* NbC [Fm-3m], cleavage on the (111) plane, cut between atomic planes 1.29 Å apart, with C outermost on one side and Nb on the other: PBEsol on rescaled r2SCAN geometries (remark: not checked against measurements) Griffith work of fracture after relaxation in a 1×1 in-plane cell (both fracture surfaces together) 8.94 J m⁻², unrelaxed work of separation (both surfaces combined) 10.07 J m⁻², ideal cleavage strength (rigid separation, estimated at the opening where the r2SCAN stress peaks) 67.2 GPa
* titanium [No. 194], (0001) cleavage, split where the atomic layer spacing is 2.32 Å: PBEsol on rescaled r2SCAN geometries (remark: not checked against measurements; may be of another magnetic state; in r2SCAN the structure is unstable, or nearly so, even before it's strained) Griffith work of fracture after relaxation in a 1×1 in-plane cell (both fracture surfaces together) 4.36 J m⁻², unrelaxed work of separation (both surfaces combined) 4.55 J m⁻², ideal cleavage strength (rigid separation, estimated at the opening where the r2SCAN stress peaks) 23.2 GPa